Simulation summary

Task: estimate the AM05 result for the (010) surface plane of AgScF4 (space group P21/c) (12.9 Å film) (remark: doubtful: it includes the strain energy of another functional's geometry).
Answer: surface energy per unit area 0.55 J m-2

Task: estimate the PET-OMAD-S (machine-learned potential) result for LiLaCd4 (space group Pmma).
Answer: average volume per atom 22.3 A^3/atom

Q: What does hybrid DFT (HSE06) give for Sn_{Ga} in GaBPAs (space group R3m) (under -1.2% of biaxial strain in the (0001) plane (on the ordered crystal's own axes), 1 in 7) (remark: doubtful: it includes the strain energy of another functional's geometry)?
A: The ΔE_sub is 2.53 eV.

Q: What does hybrid DFT (HSE06) give for P_{O} (site 3 of 4) in AsNbO4 (space group Pc) (1 in 16)?
A: The a-axis lattice constant is 5.301 angstrom, the cell parameter along the b axis is 5.509 angstrom, the lattice parameter c is 5.787 angstrom, the mean dopant-site bond length (CN = 2) is 2.297 angstrom and the ΔV/V (per-atom volumes) is 5.679 %.

Task: estimate the rVV10 result for W2NbS3Te3 (space group Cm).
Answer: average volume per atom 23.5 A^3/atom

Q: What does DFT (r2SCAN) give for the (100) surface of NbRhAu (space group I4mm) (8.4 Å film)?
A: The work function φ is 4.35 eV.

Q: What does DFT (r2SCAN) give for InTeS2 (space group R-3m)?
A: The near-Fermi-level density of states (DOS, window half-width ≈ 0.2 eV) is 0.341 states/eV per atom and the Fermi velocity averaged over the Fermi surface is 5.403 10⁵ m/s.

Q: What does DFT (r2SCAN) give for Ag2CaSiS4 (space group I222)?
A: The electron band mass is 0.29 m_0.

Task: estimate the HSEsol result for a neutral Mn-on-Y antisite in tetragonal YMn2B2 (space group I4/mmm) (25-atom cell).
Answer: near-Fermi-level density of states (DOS, window half-width ≈ 0.4 eV) 0.274 states/eV per atom, spin polarization ratio near the Fermi energy -8.57 %, net magnetic moment of the simulation cell (spin only) 29.35 Bohr magnetons and largest local spin magnetic moment μ_spin 4.564 Bohr magnetons

Task: estimate the HSE06+D3(BJ) result for HfI3 (space group P-31m).
Answer: theoretical maximum bandgap in the neighbourhood of the Fermi energy 0.727 eV and theoretical highest occupied to lowest unoccupied eigenvalue gap 0.000 eV

Task: estimate the DFT (PBEsol) result for V substituting for Ti (12-fold site) in Ti3B2 (space group P4/mbm) (1 in 18).
Answer: near-Fermi-level density of states (DOS, window half-width ≈ 0.4 eV) 0.927 states/eV per atom

Task: estimate the sX-LDA result for the (100) surface plane of HgSr2AsSb (space group Cmc21) (9.2 Å film).
Answer: theoretical band-gap energy 1.30 eV

Task: estimate the DFT (r2SCAN) result for neutral In_{Al} in AlIn3N3As (space group Pm) (32-atom cell).
Answer: average outward movement of the atoms coordinating the defect site 0.244 angstrom and largest atomic shift in the host crystal 0.591 angstrom

Task: estimate the DFT (PBEsol) result for a neutral Mg interstitial in MgYZn4 (space group P6/mmm) (36-atom cell, from the pure elements).
Answer: E_form 1.22 eV

Task: estimate the DFT (r2SCAN) result for Hg2Zn8S2Te3Se5 (space group C2).
Answer: average distance from Se to its 4 nearest neighbors 2.526 angstrom and average distance from Te to its 4 nearest neighbors 2.642 angstrom

Task: estimate the DFT (PBEsol) result for ReBaF6 (space group R-3m).
Answer: magnetic moment per atom 0.38 μ_B/atom